Computed values

SevenNet-l3i5 (machine-learned potential) run on ordered K0.5Li0.5TaO3 (space group R3m, rhombohedral) (remark: without LO-TO splitting) finished: top optical phonon = 923 cm-1
r²SCAN run on HfGe3O8 (space group P-42m, tetragonal), cell parameters taken from HfSn3O8 finished: mean distance to the nearest neighbour = 1.906 Å, mean distance from the Ge site to its 4 nearest neighbours = 1.905 Å
PBE+D3(BJ) run on ordered Sn0.5Ge0.25Si0.25O2 (space group Pmmm, orthorhombic) (remark: doubtful: it includes the strain energy of another functional's geometry) finished: energy of formation = -1.7 eV/atom
PBE run on α-quartz germania (space group P3121, trigonal) finished: lattice constant a = 5.089 Å, lattice constant c = 5.766 Å, density = 4.031 g/cm³, mean distance to the nearest neighbour = 1.766 Å, shortest distance from Ge to another atom = 1.766 Å; vs measured: a = 4.987, c = 5.652 Å (α-quartz type, 299 K), density 4.228 g/cm³ (hexagonal, α-quartz type)
PBE+U run on KNa3NiO3 (space group Cc) finished: energy of formation = -1.4 eV/atom
SCAN run on Fe7Co (space group Cmmm) finished: density of states within about 0.2 eV of the Fermi level = 0.651 states/eV per atom, spin polarisation near the Fermi level = -55.64 %, largest spin moment on one atom = 2.679 μB
PBEsol run on Ag2AuPtLu4 (space group R-3m, rhombohedral) finished: energy of formation = -0.7 eV/atom
PET-OMat-S+D3(BJ) (machine-learned potential) run on ordered Ge0.2Si0.8C (space group I-4m2, tetragonal), uniaxial [110] strain of -2.4% finished: energy relative to the unstrained cell = 5.646 meV/atom, uniaxial stress, positive in tension = -7.062 GPa